DFT results

| Crystal | Symmetry | System | measured | Functional | Bulk modulus [GPa] |
|---|---|---|---|---|---|
| AlSi5B23 | #8 | - | - | r2SCAN+rVV10 | 169 |
| ordered Ba0.75Sr0.25LaV2O6 | #123 | - | - | DFT-r2SCAN | 184 |
| Rh2VGe | #139 | - | - | DFT-r2SCAN | 222 |
| TaNb2C3 | #194 | no spin | - | DFT-r2SCAN | 320 |
| CsTiF5 | #62 | - | - | r2SCAN+rVV10 | 24 |
| FeNiPd2As2 | #115 | - | - | DFT-r2SCAN | 112 |
| Li8Ti5Mn3Co8Ge8 | #217 | - | - | DFT-r2SCAN | 135 |
| ZnFe3N4 | #215 | - | - | DFT-r2SCAN | 164 |
| AgVI3 | #161 | - | - | r2SCAN+U+rVV10 | 39 |
| Fe4Be3Si | I4/mcm | - | - | DFT-PBEsol | 187 |
| MnFeCo2Al3 | #107 | - | - | DFT-r2SCAN | 140 |
| V3(PO4)2 | #64 | - | - | r2SCAN+U | 153 |
| Ti2FeZn3 | P63/mmc | - | - | DFT-r2SCAN | 120 |
| Ca3Mo2O7 | #9 | - | - | r2SCAN+U | 155 |
| NH4CuF3 | #43 | - | - | r2SCAN+U | 58 |
| Ag3HSe2O8 | #2 | - | - | DFT-r2SCAN | 27 |
| Mn4CuGa | #123 | - | - | DFT-r2SCAN | 96 |
| LaVO3 | Pnma | - | - | r2SCAN+U | 177 |
| Ba2Ge | #225 | - | - | DFT-r2SCAN | 22 |
| V4Pd21 | #87 | - | - | DFT-r2SCAN | 178 |
| Ca3Pm3Tl2ON | #99 | - | - | r2SCAN+rVV10 | 71 |
| Li3N | #191 | - | - | DFT-r2SCAN | 56 |
| SrCoRh | #129 | - | - | DFT-r2SCAN | 51 |
| ordered PbZr0.5Ti0.5O3 | #99 | - | PbZr0.5Ti0.5O3 (alloy): bulk modulus = 76 GPa (ceramic, sample possibly porous) | DFT-r2SCAN | 108 |
| BaVO(H2PO4)(PO4)·H2O | P21/c | - | - | r2SCAN+U | 61 |
| Fe3Si | #223 | - | - | DFT-r2SCAN | 178 |
| KP3I4 | P-1 | - | - | DFT-r2SCAN | 9 |
| LiV3O4 | #91 | - | - | r2SCAN+U | 166 |
| TiBi2 | #140 | - | - | r2SCAN+rVV10 | 76 |
| O3-type Na3BiNi2O6 | - | - | - | r2SCAN+U | 111 |
| FeCoNi2Ge2 | #164 | - | - | DFT-r2SCAN | 179 |
| Zr2NbGe2 | #127 | - | - | DFT-r2SCAN | 150 |